Simulation summary

compound & symmetry & method & result \\
\hline
ordered CsSn0.5Ge0.5Cl3 & Fm-3m & r2SCAN with spin-orbit coupling & r²SCAN spin-splitting energy ΔE at the VBM 0.000 meV; r2SCAN-calculated Rashba SOC parameter α of the VB edge 0.00 eV Å; conduction-band Δ_SO (r2SCAN+SOC) 0.369 eV; r²SCAN spin-splitting energy ΔE at the CBM 0.000 meV; r2SCAN Rashba coefficient α_R at the CBM 0.00 eV Å \\
SbAsS3 & P21/c & r2SCAN with spin-orbit coupling & r²SCAN spin-splitting energy ΔE at the VBM 0.000 meV; r2SCAN-calculated Rashba SOC parameter α of the VB edge 0.00 eV Å; r²SCAN spin-splitting energy ΔE at the CBM 0.000 meV; r2SCAN Rashba coefficient α_R at the CBM 0.00 eV Å; valley splitting energy at the top of the valence band with the r2SCAN meta-GGA 0.000 meV \\
demicheleite-(Cl) (BiSCl) & - & r2SCAN with spin-orbit coupling & r²SCAN spin-splitting energy ΔE at the VBM 0.000 meV; r2SCAN-calculated Rashba SOC parameter α of the VB edge 0.00 eV Å; r²SCAN spin-splitting energy ΔE at the CBM 0.000 meV; r2SCAN Rashba coefficient α_R at the CBM 0.00 eV Å; valley splitting energy at the top of the valence band with the r2SCAN meta-GGA 0.000 meV \\
NaBaBi & P-62m & r2SCAN with spin-orbit coupling & r²SCAN spin-splitting energy ΔE at the VBM 0.000 meV; r2SCAN-calculated Rashba SOC parameter α of the VB edge 0.00 eV Å; r²SCAN spin-splitting energy ΔE at the CBM 0.000 meV; r2SCAN Rashba coefficient α_R at the CBM 0.00 eV Å; valley splitting energy at the top of the valence band with the r2SCAN meta-GGA 0.000 meV \\
Na6Pt3H10 & Fmmm & r2SCAN with spin-orbit coupling & r²SCAN spin-splitting energy ΔE at the VBM 0.000 meV; r2SCAN-calculated Rashba SOC parameter α of the VB edge 0.00 eV Å; r²SCAN spin-splitting energy ΔE at the CBM 0.000 meV; r2SCAN Rashba coefficient α_R at the CBM 0.00 eV Å; valley splitting energy at the top of the valence band with the r2SCAN meta-GGA 0.000 meV \\
Ca3PbSe4 & Pm-3m & r2SCAN with spin-orbit coupling & r²SCAN spin-splitting energy ΔE at the VBM 0.000 meV; r2SCAN-calculated Rashba SOC parameter α of the VB edge 0.00 eV Å; r²SCAN spin-splitting energy ΔE at the CBM 0.000 meV; r2SCAN Rashba coefficient α_R at the CBM 0.00 eV Å; valley splitting energy at the top of the valence band with the r2SCAN meta-GGA 0.000 meV \\
Cs2SrCaBi2 & Pmc21 & r2SCAN with spin-orbit coupling & r²SCAN spin-splitting energy ΔE at the VBM 97 meV; r2SCAN-calculated Rashba SOC parameter α of the VB edge 1.05 eV Å; fraction of the valence-band-edge spin texture along a single axis (r2SCAN) 100 %; overall proportion of VBM spin polarization along one axis from r2SCAN 100 %; r²SCAN spin-splitting energy ΔE at the CBM 0.000 meV \\
Sr2PtH4 & I4/mmm & r2SCAN with spin-orbit coupling & r²SCAN spin-splitting energy ΔE at the VBM 0.000 meV; r2SCAN-calculated Rashba SOC parameter α of the VB edge 0.00 eV Å; r²SCAN spin-splitting energy ΔE at the CBM 0.000 meV; r2SCAN Rashba coefficient α_R at the CBM 0.00 eV Å; valley splitting energy at the top of the valence band with the r2SCAN meta-GGA 0.000 meV \\
CaBiO2Br & P21/m & r2SCAN with spin-orbit coupling & r²SCAN spin-splitting energy ΔE at the VBM 0.000 meV; r2SCAN-calculated Rashba SOC parameter α of the VB edge 0.00 eV Å; r²SCAN spin-splitting energy ΔE at the CBM 0.000 meV; r2SCAN Rashba coefficient α_R at the CBM 0.00 eV Å; valley splitting energy at the top of the valence band with the r2SCAN meta-GGA 0.000 meV \\
AgI & Cm & r2SCAN with spin-orbit coupling & r²SCAN spin-splitting energy ΔE at the VBM 0.000 meV; r2SCAN-calculated Rashba SOC parameter α of the VB edge 0.03 eV Å; r²SCAN spin-splitting energy ΔE at the CBM 0.000 meV; r2SCAN Rashba coefficient α_R at the CBM 0.14 eV Å; single-axis share of the spin texture at the conduction band minimum in r²SCAN 56 % \\
ordered Ba0.5Sr0.5HfTe3 & Pmn21 & r2SCAN with spin-orbit coupling & r²SCAN spin-splitting energy ΔE at the VBM 13 meV; r2SCAN-calculated Rashba SOC parameter α of the VB edge 0.63 eV Å; fraction of the valence-band-edge spin texture along a single axis (r2SCAN) 100 %; overall proportion of VBM spin polarization along one axis from r2SCAN 100 %; r²SCAN spin-splitting energy ΔE at the CBM 18 meV \\
CsHgSbTe3 & P21/m & r2SCAN with spin-orbit coupling & r²SCAN spin-splitting energy ΔE at the VBM 0.000 meV; r2SCAN-calculated Rashba SOC parameter α of the VB edge 0.00 eV Å; r²SCAN spin-splitting energy ΔE at the CBM 0.000 meV; r2SCAN Rashba coefficient α_R at the CBM 0.00 eV Å; valley splitting energy at the top of the valence band with the r2SCAN meta-GGA 0.000 meV \\
ordered Cs0.75Li0.25Sn & Cmcm & r2SCAN with spin-orbit coupling & r²SCAN spin-splitting energy ΔE at the VBM 0.000 meV; r2SCAN-calculated Rashba SOC parameter α of the VB edge 0.00 eV Å; r²SCAN spin-splitting energy ΔE at the CBM 0.000 meV; r2SCAN Rashba coefficient α_R at the CBM 0.00 eV Å; valley splitting energy at the top of the valence band with the r2SCAN meta-GGA 0.000 meV \\
Ra2PbPoO6 & C2/m & r2SCAN with spin-orbit coupling & r²SCAN spin-splitting energy ΔE at the VBM 0.000 meV; r2SCAN-calculated Rashba SOC parameter α of the VB edge 0.00 eV Å; r²SCAN spin-splitting energy ΔE at the CBM 0.000 meV; r2SCAN Rashba coefficient α_R at the CBM 0.00 eV Å; valley splitting energy at the top of the valence band with the r2SCAN meta-GGA 0.000 meV \\
Ag2BiSbSe4 & Imma & r2SCAN with spin-orbit coupling & r²SCAN spin-splitting energy ΔE at the VBM 0.000 meV; r2SCAN-calculated Rashba SOC parameter α of the VB edge 0.00 eV Å; r²SCAN spin-splitting energy ΔE at the CBM 0.000 meV; r2SCAN Rashba coefficient α_R at the CBM 0.00 eV Å; valley splitting energy at the top of the valence band with the r2SCAN meta-GGA 0.000 meV \\
TlSe-type TlS & - & r2SCAN with spin-orbit coupling & r²SCAN spin-splitting energy ΔE at the VBM 0.000 meV; r2SCAN-calculated Rashba SOC parameter α of the VB edge 0.00 eV Å; r²SCAN spin-splitting energy ΔE at the CBM 0.000 meV; r2SCAN Rashba coefficient α_R at the CBM 0.00 eV Å; valley splitting energy at the top of the valence band with the r2SCAN meta-GGA 0.000 meV \\